Computed values

Sn2TiNbO6 [P4/mmm, tetragonal] was studied in revTPSS, where its electronic DOS in a window of about ±0.2 eV centered on the Fermi energy equals 0.261 states/eV per atom and its spin polarization near EF equals 10.02 %. AlB3N4 [Imm2, orthorhombic] was studied in r2SCAN+D3(BJ), where its lattice constant a equals 2.633 Å, its cell length b equals 12.81 Å, its unit cell dimension c equals 4.692 Å, its D_calc equals 2.423 g/cm^3 and its nearest-neighbor distance averaged over all atoms equals 1.495 Å. Within MACE-MPA-0 (machine-learned potential), Ba3Sc2O6 [I4/mmm, tetragonal] is found to have a shear modulus (VRH average) of 42.83 GPa, an isotropic Young's modulus in the Voigt–Reuss–Hill (VRH) scheme of 111.6 GPa, an elastic constant C11 of 138.0 GPa, an elastic constant C12 of 89.55 GPa, an elastic constant C13 of 58.81 GPa and an elastic constant C33 of 158.2 GPa. Within PBE0@PBE, Cd3S2Se [P3m1, trigonal] (-1% biaxial strain in the (0001) plane) is found to have a computed lowest direct band-gap energy E_dir of 2.207 eV.